| Crystal | Symmetry | Functional | Result |
|---|---|---|---|
| LuTeH | #187 | LDA | heat of formation -1.18 eV/atom |
| GaPSSe3 | P1 | r2SCAN-L | atomic volume 25.7 A^3/atom |